DFT results

Calculations on an In atom (neighbours O at 2.06, 2.06, 2.07 and 2.09 Å; nearest metal Ga at 3.28 Å; 3.86 Å from the defect) at an O vacancy (charge +1; the missing O was bonded to 3 In; nearest metals In at 2.1 Å, In at 2.3 Å, In at 2.5 Å, Ga at 3.2 Å and Zn at 3.6 Å) in underdense amorphous InGaZnO4 of density 4.75 g/cm³ with r2SCAN (remark: not checked against measurements; a learned potential made the glass; it may ionize in a larger cell; this method's Ga and In couplings were 30 to 70% too small in two measured radicals; the isotropic part lacks core polarization; this form is never the stable one in HSE06) yield an isotropic hyperfine parameter a for In-115 of 282 MHz, a ¹¹⁵In hyperfine coupling tensor principal component (smallest in magnitude) of 282 MHz, a ¹¹⁵In A-tensor principal value (middle by absolute value) of 282 MHz and a principal value of A(¹¹⁵In) with the largest magnitude of 283 MHz.